Calculations on Mg on Al's site in θ-Al2O3 [C2/m] (charge 0, spin 1/2, on the Al site with 6 O at a mean 1.93 Å, about C1 symmetry, nucleus: O with 3 Al at 1.77 to 1.89 Å, 3.08 Å from the atom with the most spin) with HSE (remark: HSE06, which gave the structure, may spread the hole too far) yield a smallest-magnitude principal value of the ¹⁷O hyperfine tensor of 0.85 MHz, a ¹⁷O HFC principal value Aii (second largest in magnitude) of 0.92 MHz, a ¹⁷O principal hyperfine coupling constant (largest in magnitude) of -10.2 MHz and a core-polarization contribution to the ¹⁷O isotropic hyperfine coupling constant of 2.86 MHz.
With HSE, we obtain for a defect pair of a Ta dopant on a Hf site and a Sr dopant on a Hf site (TaHf–SrHf) in HZO [Pc, No. 7] (polar orthorhombic phase, Hf and Zr in alternate (001) planes, charge -2, spin 1/2, about C1 symmetry, nucleus: O with 1 Ta at 2.02 Å, 2 Zr at 2.09 to 2.19 Å and 1 Sr at 2.48 Å, 2.02 Å from the atom with the most spin) a smallest-magnitude principal value of the ¹⁷O hyperfine tensor of -1.61 MHz, a ¹⁷O HFC principal value Aii (second largest in magnitude) of 4.66 MHz, a ¹⁷O principal hyperfine coupling constant (largest in magnitude) of 6.62 MHz and a core-polarization contribution to the ¹⁷O isotropic hyperfine coupling constant of -0.16 MHz.